Simulation summary

monoclinic MgInSiN₃ (Cc) by DFT (r2SCAN) => conduction-band effective mass 0.30 m0